At the DFT-LDA level, CoPt5Ni2 [I4/mmm] (remark: doubtful: it includes the strain energy of another functional's geometry) shows an E_mix (ref. Co3Ni and Pt3Ni, both Pm-3m) of 12.01 meV atom⁻¹.